DFT results

At the PBEsol ΔSCF on r2SCAN+rVV10 geometries level, a C atom (in C8H19HfN2; bonded to 3 H and C; one of 4 alike) of the adsorbed product of the step O-Hf(NEt2)3* → O-Hf(NEt2)(NEtCHMe)* + HNEt2 (earlier: Hf(NEt2)4 binds at O-H and loses NEt2 as HNEt2) on α-cristobalite SiO₂(101) with 4.9 Q³ silanols/nm² (adsorbed at a surface density of 0.61 × 10¹⁴ per cm²) (remark: not checked against measurements; the product may have lower forms) shows a core-level C 1s binding-energy shift (relative to C bonded to 3 H and C in gaseous Hf(NEt2)4) of -0.09 eV.

According to RPBE ΔSCF on r2SCAN+rVV10 geometries, a C atom (in C3H2CoNO4; bonded to O and Co; one of 3 alike) of reacted Co(CO)3(NO) (turned into C3HCoNO4 (with H from the slab, on H and Ru)) on Ru(0001), with a full layer of H in fcc hollows (coverage 0.99 per nm²) (remark: not checked against measurements; other products may be lower) has a C 1s core-electron binding energy shift (ΔCEBE) from the C with bonded neighbours O and Co in Co(CO)₃(NO) vapour, once the pre-adsorption work function is added to the surface value of -2.43 eV.

At the HSE06 ΔSCF on r2SCAN+rVV10 geometries level, a C atom (bonded to 2 F, and to O of the surface) of intact adsorbed CF2 on hydroxylated α-Al2O3(0001), with 15.3 bridging OH per nm² (coverage 0.73 per nm²) (remark: not checked against measurements) shows a shift in C 1s core ionisation energy relative to carbon attached to 2 F in CF₂ gas of -5.24 eV.

At the r2SCAN ΔSCF on r2SCAN+rVV10 geometries level, a C atom (bonded to 3 H and O; one of 4 alike) of intact adsorbed Hf(OMe)4 on bare Mo(110) (coverage 0.89 per nm²) (remark: not checked against measurements) shows a core-level C 1s binding-energy shift (relative to C bonded to 3 H and O in gaseous Hf(OMe)4, after adding the adsorbate-free surface's work function) of -1.23 eV, an initial-state part of the C 1s shift (relative to C bonded to 3 H and O in gaseous Hf(OMe)4, after adding the adsorbate-free surface's work function) of 1.18 eV and a final-state (screening) part of the C 1s shift (relative to C bonded to 3 H and O in gaseous Hf(OMe)4, after adding the adsorbate-free surface's work function) of -2.41 eV.

According to PBEsol ΔSCF on r2SCAN+rVV10 geometries, a C atom (bonded to 3 H and Si; one of 3 alike) of intact adsorbed SiMe3(NMe2) on clean m-HfO₂(1̄11) (adsorbed at a surface density of 0.76 × 10¹⁴ per cm²) (remark: not checked against measurements) has a C 1s binding energy shift vs. C bound to 3 H and Si in gas-phase DMATMS of 0.26 eV.

According to r2SCAN ΔSCF on r2SCAN+rVV10 geometries, a C atom (in C6H19AlN3; bonded to 3 H and N; C-N 1.48 Å; one of 2 alike) of reacted Al(NMe2)3 (turned into C6H19AlN3 (with H from the slab, on Si)) on H–Si(100)(2×1) with one Si–H bond per dimer atom (adsorbed at a surface density of 0.85 × 10¹⁴ per cm²) (remark: not checked against measurements; other products may be lower) has a C 1s XPS chemical shift from C bound to 3 H and one N in gas-phase Al[N(CH3)2]3 of -0.09 eV, an initial-state part of the C 1s shift (relative to C bonded to 3 H and N in gaseous Al(NMe2)3) of 1.41 eV and a final-state (screening) part of the C 1s shift (relative to C bonded to 3 H and N in gaseous Al(NMe2)3) of -1.50 eV.